First-principles data

According to r2SCAN, with independent particles, intermetallic YSc₂Au₆ (space group Immm) (gap: HSE06, wavelength: 273, period: 110, width: 33, height: 165) has a n_film(273 nm) of 2.52 and an extinction coefficient k of the film at 273 nm of 2.09.